## Ca4AsSeSCl in No. 119, +1% uniaxial strain along [100]
PBEsol results
remark: doubtful
direction-averaged optical dielectric constant: 6.158
polarization-averaged long-wavelength refractive index: 2.482

## HfGe2N4 in No. 122
r²SCAN results
direction-averaged optical dielectric constant: 6.520
polarization-averaged long-wavelength refractive index: 2.553

## BaAg2SiTe2SSe in Cm
PBEsol results
remark: doubtful
direction-averaged optical dielectric constant: 8.879
polarization-averaged long-wavelength refractive index: 2.980

## Ca3WO6 in No. 12
AK13 results
direction-averaged optical dielectric constant: 3.809
polarization-averaged long-wavelength refractive index: 1.952

## Ba4Tl3InBi2As2 in Cm
PBEsol results
remark: doubtful
direction-averaged optical dielectric constant: 15.58
polarization-averaged long-wavelength refractive index: 3.947

## RbAlS2 in No. 40
SG4 results
direction-averaged optical dielectric constant: 3.160
polarization-averaged long-wavelength refractive index: 1.778

## Ca2HgZnSe4 in No. 160
r²SCAN results
remark: doubtful
direction-averaged optical dielectric constant: 5.774
polarization-averaged long-wavelength refractive index: 2.403

## Ca4H6BrCl in C2/m
HLE16 results
direction-averaged optical dielectric constant: 4.168
polarization-averaged long-wavelength refractive index: 2.042

## CaO in No. 186
EV93 results
direction-averaged optical dielectric constant: 3.113
polarization-averaged long-wavelength refractive index: 1.764
extraordinary minus ordinary refractive index: 0.009
observed: CaO (Fm-3m): electronic permittivity = 3.28 (square of refractive index); CaO (lime, rock-salt, Fm-3m): refractive index = 1.846 (at 530 nm)

## In2GaAl2N5 in I-4m2
PBEsol results
remark: doubtful
direction-averaged optical dielectric constant: 6.470
polarization-averaged long-wavelength refractive index: 2.543

## Ba4SeTe3 in No. 65, +1.6% biaxial strain in the (001) plane
N12 results
direction-averaged optical dielectric constant: 5.706
polarization-averaged long-wavelength refractive index: 2.389

## Al5C3N in P63mc, +2% biaxial strain in the (0001) plane, other dimensions held
AK13 results
direction-averaged optical dielectric constant: 6.467
polarization-averaged long-wavelength refractive index: 2.543